Computed values

Crystal; Symmetry; Case; Method; Average surface stress (f_xx + f_yy)/2 (positive in tension) [N/m]
CaNi3O4; Pm-3n, no. 223; (110) facet, terminated by a half layer of CaO2 over Ni; r2SCAN+U; 2.9
NTaTi; Pnma, no. 62; (010) facet, terminated by NTaTi over NTaTi; r²SCAN; 3.4